Computed values

With binary-encounter-Bethe (BEB) theory on G0W0 levels//ωB97X-D3(BJ), we obtain for gaseous SiF(OSiH3) (name: fluoro(siloxo)silicon) (remark: not checked against measurements) an electron-impact ionization rate coefficient (Maxwellian electrons, kT = 2 eV) of 1.6e-16 m³/s, an electron-impact ionization rate coefficient (Maxwellian electrons, kT = 3 eV) of 1.5e-15 m³/s, an electron-impact ionization rate coefficient (Maxwellian electrons, kT = 5 eV) of 1.1e-14 m³/s and an electron-impact ionization rate coefficient (Maxwellian electrons, kT = 10 eV) of 6.2e-14 m³/s.

With HSE, we obtain for a C atom (bonded to 3 Si at 1.77 to 1.78 Å; 2.1 Å from the defect's centre; 5.1 Å into the 4H-SiC from the interface) at a Si vacancy (charge -3; spin moment 1 μB; 6.8 Å into the 4H-SiC from the interface) in a stack of SiO2/4H-SiC(11-20) (remark: one small model of the interface) an intrinsic-atomic-orbital (IAO) charge of C (ground state) of -1.19 e.

Calculations on an N atom (bonded to 2 C and Zr) of intact adsorbed ZrCp(NMe2)3 on HfO2(-111) (monoclinic, clean surface) (surface concentration Γ = 0.76 nm⁻²) with HSE06 ΔSCF on r²SCAN+rVV10 geometries (remark: its lab check passed, but had no case like this) yield a core-level N 1s binding energy (from the vacuum level of the adsorbate-free surface, calibrated to one measured line) of 402.49 eV.

With r²SCAN molecular dynamics, we obtain for the recoil ejection of CuS from the surface of initially clean Cu(111) with 1.5 S atoms added per nm² (collective kick of the CuS unit (shared ligands in) along the surface normal, outward, 9 Cu–Cu and 2 S–Cu bonds to the surface, Cu at −1.60 Å relative to the highest atom, 0.66 nm² cell, 0 K, one 9.019 eV trajectory) a force pulling the CuS back (at 118.97 fs) of 0.83 eV/Å, a force pulling the CuS back (at 146.37 fs) of 0.63 eV/Å and a force pulling the CuS back (at 176.28 fs) of 0.23 eV/Å.

Calculations on an In atom (bonded to 6 O at 2.06 to 2.33 Å) (the higher in coupling of 2 such) in non-crystalline In-Zn oxide of metal composition In:Zn = 2:1 (non-defective cell, melt-quench realization 6) with HSE06 on r²SCAN geometries (remark: such values missed their lab check, which had only other elements; a learned potential made the glass; the sign means little, as η is near 1) yield a quadrupole coupling C_Q of ¹¹⁵In of -178 MHz.

Calculations on Mn_{Hf} in ordered Hf0.5Zr0.5O2 (Pc) (polar orthorhombic phase, Hf and Zr in alternate (001) planes, charge +1, spin 2, about C1 symmetry, nucleus: O with 1 Mn at 1.90 Å, 1 Hf at 2.10 Å and 1 Zr at 2.26 Å, 1.9 Å from the atom with the most spin) with PBEsol on HSE06 geometries (remark: a state with opposed spins is lower; the ground state is unsure) yield an isotropic ¹⁷O hyperfine coupling a of -4.14 MHz, an axial ¹⁷O hyperfine coupling b (A∥ = a + 2b) of -10.2 MHz, a quadrupole coupling eQVzz/h of ¹⁷O of -3.07 MHz and a net spin on the atom (in its Voronoi cell) of 0.249 electrons.

Calculations on the reaction N-H* + Ni(acac)2 → N-Ni(acac)* + Hacac (first ligand exchange) on β-Si3N4(0001) surface with 6.0 NH2/nm² and 6.0 NH/nm² (periodic surface cell, 1.50 nm²) with rev-vdW-DF2//r²SCAN+rVV10 (remark: r2SCAN+rVV10 missed its lab check on barriers; a spin crossing wasn't calculated; the path ends above the lowest product, and the step's own rise may be far lower) yield an overall barrier (largest rise from any state to a later one, desorption included) of 1.82 eV.

With r²SCAN+rVV10, we obtain for a C atom (in CH3; bonded to 3 H, and to 2 Mo of the surface) of reacted Hf(MeCp)2Me(OMe) (split into C13H17HfO (on Mo and O) and CH3 (on Mo)) on Mo(110) surface with a 1/2 ML (2×1) oxygen overlayer in threefold sites (surface concentration Γ = 0.55 nm⁻²) (remark: other products may be lower) a shortest bond length C-H of 1.09 Å, a longest bond length C-H of 1.10 Å, a shortest bond length C-Mo (to the surface) of 2.25 Å, a longest bond length C-Mo (to the surface) of 2.46 Å and a height above the adsorbate-free surface's top heavy atom of 0.9 Å.